Calculated properties

Task: estimate the r2SCAN result for an O atom (bonded to 2 In and 1 Ga; 2.82 Å from the defect) at an O vacancy (charge 0; the missing O was bonded to 2 In and 1 Ga; nearest metals In at 1.5 Å, In at 2.0 Å, Ga at 2.9 Å, Ga at 3.2 Å and In at 3.2 Å) in amorphous InGaZnO₄ with a low mass density of 5.53 g cm⁻³ (remark: such values missed their lab check; a learned potential made the glass).
Answer: quadrupole coupling C_Q of ¹⁷O 4.37 MHz and field-gradient asymmetry η 0.43